Task: estimate the optB88-vdW result for HfRuB (space group P-62m).
Answer: computed bandgap 0.00 eV

Q: What does PBE give for ordered AlP₀.₅As₀.₅ (space group No. 8)?
A: The direction-averaged hole mass m_h (harmonic mean) is 0.328 m_0, the Hill shear modulus is 43.37 GPa, the E_VRH is 109.0 GPa, the Poisson's ratio (Hill) is 0.257 and the Vickers hardness (empirical model) is 6.549 GPa.